First-principles data

amorphous InGaZnO4 of low density (5.24 g/cm³), O vacancy holding two H (charge +1; as two H on metals; the missing O was bonded to 2 In and 2 Zn; nearest metals In at 2.0 Å, In at 2.2 Å, Zn at 2.2 Å, Zn at 2.3 Å and Ga at 3.4 Å); HSE06 (remark: not checked against measurements; a learned potential made the glass); excess energy over the mean of the next higher and next lower charge states (positive means never the ground state) 2.35 eV
an isolated pair of neutral Ca and Os atoms, lowest electronic state found, relative to the separate atoms; scalar-relativistic MP2 (remark: not checked against measurements); energy relative to the separated atoms at R = 0.7 Å 645.8 eV; energy relative to the separated atoms at R = 0.8 Å 378.2 eV; energy relative to the separated atoms at R = 0.9 Å 224.6 eV
In in place of one Rh atom 0.5 Å below the Si-terminated MnP-type RhSi(011) surface, axes b < a < c, In relaxes off the site; BEEF-vdW on rescaled rev-vdW-DF2 geometries (remark: the same calculation in rev-vdW-DF2 missed its lab check on pure metals); E_subst for In replacing Rh, with μ(In) = E(InH3, gas) − (3/2)E(H2, gas) and μ(Rh) = E(solid Rh) per atom -0.62 eV
Cu_3 cluster on the clean MgO(100) surface, most stable configuration found, no reaction with the surface; rev-vdW-DF2 (remark: the same calculation in r2SCAN+rVV10 missed its lab check); binding energy per atom relative to isolated adatoms (positive = bound) 0.84 eV; energy required to detach a single atom from the cluster onto the bare surface as an isolated adatom 0.91 eV; E_f/atom, referenced to the bulk metal 1.72 eV; per-atom atomization energy of the supported cluster, to free atoms and the bare surface 1.88 eV
niobium(IV) carbide (space group Fm-3m, No. 225), vacancy-assisted Mo migration, substituting for Nb, as a complex with a vacant Nb site; RPBE on r2SCAN geometries (remark: not checked against measurements; the ideal crystal is unstable in this method); impurity–vacancy binding energy (positive if attractive) 0.13 eV
polar Pca2₁ phase of ZrO2 with 6.25 cat.% La and compensating vacancies on 1.56% of O sites, ε_biax = -1%, (111) film, one Zr30La2O63 SQS, monodomain, axes: 1 long, 3 along P (P = 0 in fluorite); PBEsol (remark: not checked against measurements); piezoelectric stress constant e33 -1.72 C/m²; piezoelectric stress constant e31 -1.23 C/m²; piezoelectric stress constant e32 -1.79 C/m²; piezoelectric stress constant e15 -0.27 C/m²; piezoelectric stress constant e24 0.75 C/m²
bare Cu(111), reaction NMe3 → C3H8N* + H* (by C-H scission; NMe3 = trimethylamine), 0.88 nm² cell, gas at 10 Pa; transition-state theory on r2SCAN+rVV10 (remark: this method missed its lab check on sticking probabilities; assumes that the H is carried off); lg(r_net / s⁻¹) per site, competing pathways excluded, T = 150 °C 0.2; lg(r_net / s⁻¹) per site, competing pathways excluded, T = 250 °C 0.4; lg(r_net / s⁻¹) per site, competing pathways excluded, T = 350 °C 0.6; lg(r_net / s⁻¹) per site, competing pathways excluded, T = 450 °C 0.7
layer-ordered wurtzite GaN with Sc on 16.7% of cation sites, filling one basal plane after the next adjacent one, unstressed, Ga40Sc8N48 simulation cell, polarization switching of 48 f.u. along the lowest unconstrained path identified; LDA (remark: not checked against measurements); polarization reversal barrier 96.5 meV per formula unit
Nb_W in free-standing monolayer 2H-WS2; dielectric-dependent range-separated hybrid r2SCAN (remark: a charge is only barely stable); q at EF = E_VBM + Eg/2 -1 e; most positive thermodynamically stable charge 1 e; lower end of the range of stable charges -1 e
diamond cubic Si (space group Fd-3m), S on Si's site, charge +1, spin 1/2, about C3v symmetry, nucleus: Si with 4 Si at 2.35 to 2.37 Å, 3.76 Å from the atom with the most spin, mean of 6 alike; DD-PBE0 on HSE06 geometries (remark: the isotropic part lacks core polarization); isotropic HFCC of ²⁹Si -9.22 MHz; ²⁹Si anisotropic HFCC A_aniso (A∥ = A_iso + 2A_aniso) -0.57 MHz
α-cristobalite SiO2(101) with 4.9 single silanols per nm², Sn atom (in C9H27N3Sn; bonded to 3 N and C, and to O of the surface) of reacted Sn(iPr)(NMe2)3 (turned into C9H27N3Sn (with H2 from the slab, on O)), coverage 0.61 per nm²; PBEsol ΔSCF on r2SCAN+rVV10 geometries (remark: its lab check passed, but had no case like this; its calibration, in a metal, may not carry over; other products may be lower); EB(Sn 3d5/2) (adsorbate-free surface E_vac = 0, calibrated to one experimental line) 492.38 eV
the aqueous cleavage of the Ga-O bond of GaF2(H2O)-OGa(OH)2(H2O) (a cluster model of Ga2O3) by H3PO4, 3 further explicit waters, etchant at 1 mol/L, a path on which the metal first binds the new group; r2SCAN-D4/SMD//B3LYP-D4 (remark: this method missed its lab check; the metal has fewer neighbors than in many solids, so may react far more easily than its film; the metal may hold too few waters; ωB97M-V's barriers on metals are below measured ones; forms with a further bridge, which can be much lower, were left out); Gibbs free energy barrier at 25 °C (largest rise from the reactants or any preceding minimum) 39.9 kJ mol⁻¹; base-10 logarithm of the per-bond Eyring rate in s⁻¹ at 25 °C and an etchant concentration of 1 mol L⁻¹ 5.8
aqueous conversion of [Ta(SO3)(OH)3(H2O)] (distorted octahedral, singlet, ligand bound by 2 O) to [Ta(HSO3)(OH)4(H2O)] (octahedral, singlet, ligand bound by 1 O, protonated at O), balanced by liquid water; ligand, in any protonation state: sulfite; LC-ωPBE-D3(BJ)/SMD//B3LYP-D4 with no outer waters (remark: not checked against measurements); standard Gibbs energy change at 25 °C 19.9 kJ mol⁻¹
single W atom on free-standing monolayer 1H-MoS2 with a V_MoS6 vacancy complex (one Mo and its six S neighbours missing); RPBE on r2SCAN+rVV10 geometries (remark: the same calculation in r2SCAN+rVV10 missed its lab check; includes a lasting relaxation of the sheet; the empty opening is metastable; a lower state that displaces an atom of the sheet isn't counted); Eb at the lowest-energy site, relative to the free atom (positive = bound) 8.29 eV; energy at the global minimum site vs. adatom on the pristine sheet -6.98 eV
hafnium zirconate (space group Pc, No. 7), Rh dopant on a Hf site, ordered alloy, lowest-energy configuration for each charge state; HSE06 (remark: the supercell may bias an open shell's anisotropy; not checked against measurements); formation energy shift per percent of tensile biaxial (001) strain, q = +1, at EF = EV -19 meV/%; formation energy change per unit tensile strain under [100] uniaxial stress, q = +1, EF at the valence band maximum -82 meV/%
the reaction CH3N(CH2)CH2* + O* → CH3N(CH)CH2* + OH* on Mo(110); harmonic transition-state theory on RPBE//rev-vdW-DF2; log10 of the forward rate constant in site⁻¹ s⁻¹ at 200 °C and unit coverages -0.7; log10 of the forward rate constant in site⁻¹ s⁻¹ at 300 °C and unit coverages 1.7; log10 of the forward rate constant in site⁻¹ s⁻¹ at 400 °C and unit coverages 3.3; log10 of the reverse rate constant in s⁻¹ at 300 °C, per site at unit coverages 8.1
(0001)-oriented AlN with NH2 (θ = 0.75) and NH3 (θ = 0.25) on separate top Al atoms, after F-for-NH2 substitution at an areal density of 6.0 × 10¹⁴ cm⁻², 1.00 nm² slab cell; HSE06//r2SCAN+rVV10 (remark: the polar slab has an unscreened field); valence band maximum of the slab's upper half relative to vacuum -6.42 eV
non-crystalline In–Ga–Zn oxide with [In]:[Ga]:[Zn] = 5:1:6, In atom (bonded to 5 O and 1 H; to 6 O without the defect; 2.08 Å from the defect) at an O vacancy holding one H (charge -1; as H on metal; the missing O was bonded to 3 In; nearest metals In at 1.9 Å, In at 2.2 Å, In at 2.4 Å, In at 2.5 Å and Ga at 3.6 Å); LAK on r2SCAN geometries (remark: such values missed their lab check, which had only other elements; a learned potential made the glass; it may ionize in a larger cell; metals trap two of the electrons, and in HSE06 such forms are almost never as stable as charge +1; includes a lasting rearrangement of the glass); ¹¹⁵In NMR quadrupolar coupling parameter C_Q 241 MHz
SrTiO3 in the perovskite structure with 1 La and 1 Al substituting for Sr and Ti, respectively, per 4 f.u., lowest arrangement found, (110) film at -2% biaxial strain, space group Pm, pseudocubic axes a ≤ b; PBEsol on r2SCAN+rVV10 geometries (remark: this method missed its lab check; for one orientation of the dopants; its symmetry isn't settled); ε∞ along a 5.73; ε∞ along b 5.73; high-frequency dielectric constant along c 5.68
zincblende boron monophosphide, Ru dopant on a B site, defect charge +1, conc. 1E20 cm-3, temp. 300 K, relaxation-time approx., w/o free-carrier scattering; r2SCAN + T-matrix and Boltzmann transport (remark: this method missed its lab check on dopants that give free carriers); frequency below which phonons carry 50% of the heat 6.0 THz; mean free path below which phonons carry 50% of the heat 100 nm
NHNH adsorbed on Rh(211); optB88-vdW//rev-vdW-DF2 (remark: the same calculation in rev-vdW-DF2 missed its lab check on binding energies); ΔG_ads (harmonic approximation, 200 °C, 10 Pa) -1.17 eV; ΔG_ads (harmonic approximation, 300 °C, 10 Pa) -0.90 eV; ΔG_ads (harmonic approximation, 400 °C, 10 Pa) -0.63 eV
amorphous Ti35Si22N43; r2SCAN (remark: not checked against measurements; a learned potential made the glass); density 4.00 g/cm³; rough bulk modulus 170 GPa
bilayer of MoSSe (S-Mo-Se from the bottom) on MoSe2 midway between AbA BcB and AbA CaC stacking, stacking written from the bottom layer up, anion sites capitalized, lattice mismatch fully accommodated by strain; optB86b-vdW (remark: not checked against measurements); potential step (top vacuum minus bottom vacuum) 634.8 mV
formation of SiH3(OH) and GeBr(OH)3 from HBr and Ge(OH)3(OSiH3) in aqueous solution, 1 M undissociated species in pure water, implicit solvent only; PBE0-D3(BJ)/SMD//B3LYP-D4 (remark: checked against only a few measurements); free energy of reaction ΔGr (T = 25 °C) -36.7 kJ mol⁻¹